Ti2Pt2GeSi (space group P-4m2, no. 115), under biaxial strain of +0.75% in the (001) plane by GGA-PBEsol (remark: doubtful) => mean electronic dielectric constant ε∞ 18.67, long-wavelength refractive index n∞ averaged over polarisation directions 4.320